Simulation summary

At the DFT-PBEsol level, KInSTe (Pmm2, orthorhombic) shows a volume of 36.1 Å³ per atom.
At the DFT (LDA) level, Sc2Ge2Te5 (P-3m1, trigonal) shows a volume of 27.1 Å³ per atom.